Computed values

PBEsol predicts that ordered Ba0.5Ca0.5ZnSn(11-20) in P-3m1, #164 (7.0 Å film) has a work function of 3.77 eV.
r2SCAN predicts that Co2CaSi2(100) in I4/mmm, #139 (11.5 Å film) has a work function of 4.08 eV.
HSE06 predicts that CoV10(110) in C2/m, #12 (7.7 Å film) has a work function of 4.03 eV.
r2SCAN gives a neutral Ga vacancy in Sc3Rh4Ga in R-3m (32-atom cell) a mean outward shift of the defect site's first shell of neighbours of 0.048 Å and a largest shift of a host atom of 0.058 Å.
r2SCAN+SOC predicts that CuAg9(110) in P4/m, #83 (9.0 Å film) (remark: doubtful: it includes the strain energy of another functional's geometry) has a surface energy of 1.15 J/m2.
PBEsol predicts that a (100) thin film of AlZn2Y2 (about 10 Å thick (on the ordered crystal's own axes)) has a density of states within about 0.2 eV of the Fermi level of 0.935 states/eV per atom.
PBEsol gives Co(Cu) in stannite ZnCu2GeTe4 (1 in 8) (remark: doubtful: the moment doesn't fit the electron count, so bands are partly filled on this k-mesh) a net spin moment of the cell of 1.444 μB and a largest spin moment on one atom of 1.245 μB.
MACE-MPA-0 (machine-learned potential) predicts that In2Y3La(110) in Pmc21, #26 (4.7 Å film) (remark: doubtful) has a surface energy of 0.98 J/m2.
HSE06 gives Sn(Mg) (site 1 of 2) in Pt12WMg3 in P4/mmm, #123 (1 in 6) (remark: doubtful) a substitution energy of 0.33 eV.
PBEsol predicts that VInMgCl6 in P312, #149 has an elastic constant C13 of 13.13 GPa, an elastic constant C33 of 16.55 GPa, an elastic constant C44 of 9.48 GPa, a Poisson's ratio (Hill average) of 0.290, a longitudinal speed of sound in a polycrystal of 3.325 km/s and a transverse speed of sound in a polycrystal of 1.808 km/s.
r2SCAN predicts that Pt8Ge(110) in I4/mmm, #139 (11.7 Å film) has a work function of 5.54 eV.
r2SCAN+SOC predicts that Ge substituting for As (site 1 of 2) in TaNbAsP in Cc (1 in 8) (remark: doubtful: it includes the strain energy of another functional's geometry) has a substitution energy of 1.13 eV.
PET-MAD-S 1.6 (machine-learned potential) predicts that PtK2Sb2 in Cmcm, #63 has a lowest optical phonon at the zone centre (negative if imaginary) of 20.28 cm⁻¹.
HSE06 gives neutral Mo(Nb) in ordered Ta0.5Nb0.5Mo2P3 in P-6m2, #187 (48-atom cell, from the pure elements) (remark: doubtful: it includes the strain energy of another functional's geometry) a formation energy of 0.83 eV.
PBEsol gives a neutral Ni vacancy (site 1 of 3) in PtNi6AgAl8 in Cmmm (32-atom cell) a density of states within about 0.4 eV of the Fermi level of 0.382 states/eV per atom.
PBEsol gives Be(Cu) in Cu (copper) in Fm-3m, #225 (3.7% Be) (remark: doubtful) a density of states within about 0.4 eV of the Fermi level of 0.276 states/eV per atom.
PBEsol predicts that Cd2HgS2Te in I-4m2 (remark: doubtful: the gap is so narrow that the bands may be crossed or inverted) has a calculated smallest direct gap of 0.102 eV.
r2SCAN gives Si(Bi) in BiLi2RbCl6 in R-3, #148 (1 in 4) a net spin moment of the cell of 1 μB and a largest spin moment on one atom of 0.383 μB.
PBEsol gives Ni(Ge) in Cu2Sb-type manganese aluminum germanide (12.5% Ni) a lattice constant a of 3.798 Å, a lattice constant c of 5.906 Å, a mean distance from the doped site to its 9 nearest neighbours of 2.468 Å and a change in volume per atom of -1.248 %.
r2SCAN predicts that Hf(Sc) in ScVO4 (scandium vanadate) in C2/c, #15 (1 in 4) has a lattice constant a of 6.890 Å, a lattice constant b of 10.57 Å, a lattice constant c of 4.871 Å, a mean distance from the doped site to its 8 nearest neighbours of 2.183 Å and a change in volume per atom of -0.317 %.
r2SCAN predicts that AgSbF6 (silver hexafluoroantimonate) in Fm-3m, #225 has a formation energy of -2.23 eV/atom.
LDA predicts that Hf(Sc) in Zn4ScCa in F-43m, #216 (1 in 4) has a density of states within about 0.4 eV of the Fermi level of 0.617 states/eV per atom.
HSE06 gives Ag(Ni) in Ni2ScB in P3212, #153 (1 in 18) (remark: doubtful: it includes the strain energy of another functional's geometry) a substitution energy of 1.69 eV.
r2SCAN+D3(BJ) predicts that a 2D slab of ordered PtS0.5Se0.75Te0.75 in Cm, #8 (2 layers) has a density of states within about 0.2 eV of the Fermi level of 0.236 states/eV per atom.